Calculated properties

1. N vacancy with added 2 H near the interface of pseudomorphic Al0.25Ga0.75N on GaN(0001), interface 1 (Al₀.₂₅Ga₀.₇₅N on Ga-polar GaN(0001)), 1.6 Å into the GaN: TASK (remark: one site in one model; shallow levels aren't counted; the passivant doesn't stay bonded at the defect; its depth differs with its charge) stable charge with the Fermi level at the VBM of GaN 3 e, stable charge with the Fermi level at the CBM of GaN -1 e
2. vacant N site near the boundary between Si₃N₄ and GaN(1-100), d_int = 0.5 Å in GaN (interface #2), 1NN shell: 3 Ga, 1 Si: DFT (r2SCAN) (remark: one site in one model; shallow levels aren't counted; includes a wider rearrangement of the stack) stable charge with the Fermi level at the VBM of GaN 3 e, stable charge with the Fermi level at the CBM of GaN -1 e
3. V_Ga near the interface of Al₂SiO₅ with the (0001) face of GaN, interface 1: Ga-polar GaN(0001) against Al₂SiO₅, site 6.1 Å into GaN with 4 N neighbours: hybrid DFT (HSE06) (remark: one site in one model; shallow levels aren't counted; the defect moves or rebonds away from this site) stable charge with the Fermi level at the VBM of GaN 4 e, stable charge with the Fermi level at the CBM of GaN -3 e
4. N replacing O near the interface of SiO₂ on the polar GaN surfaces, 2.3 Å deep in a-SiO₂ on Ga-face GaN (0001), interface 1, 2 Si neighbours: TASK (remark: one site in one model; shallow levels aren't counted) stable charge with the Fermi level at the VBM of GaN 0.00 e, stable charge with the Fermi level at the CBM of GaN -1 e